Crystal	Symmetry	System	Functional	Result	observed
lithium manganese bismuth arsenide (Li2Mn2BiAs)	P4/nmm, No. 129	-	r²SCAN+rVV10	largest atom-resolved magnetic moment 4.00 μB; μ_0M_s 0.00 T; E(lowest non-FM order) − E(FM) -353.1 meV per magnetic atom	-
delta-tungsten carbide	-	-	DFT (PBE)	ρ 15.45 g cm⁻³; energy relative to competing phases -123 meV per atom; cohesive energy 8.27 eV/atom; Fermi-level density of states 0.15 per eV per atom	density 15.7 g/cm³ (α, hexagonal, 293 K), cohesive energy 376 kcal/mol
potassium manganese telluride (KMnTe2)	I-4m2, No. 119	-	r²SCAN+rVV10	cell volume per atom 32.7 Å3/atom	-
rubidium manganese iron fluoride (RbMnFeF6)	Imma, No. 74	-	DFT (PBE)	largest atom-resolved magnetic moment 3.82 μB; μ_0M_s 0.00 T; unsigned degree of spin polarisation at EF 100 %; E(lowest non-FM order) − E(FM) -114 meV per magnetic atom	-
Li2NdPt3In3 intermetallic	Amm2, No. 38	-	DFT (r2SCAN)	cell volume per atom 20.8 Å3/atom	-
2H-tungsten ditelluride	-	spin polarisation off	r²SCAN+rVV10	ρ 9.46 g cm⁻³; cohesive energy 4.55 eV/atom	WTe2 (Pmn21): density 9.43 g/cm³
NaLiGeO3	C2	-	a switching path (energies and Berry phases in r²SCAN)	intrinsic ferroelectric switching field Esw 42.7 MV/cm	-
titanium molybdenum silicide (Ti2MoSi6)	C222, No. 21	compare: mixture	PBE against the same mixture	E(compound) − E(competing-phase mixture) in DFT-PBE -2 meV per atom	-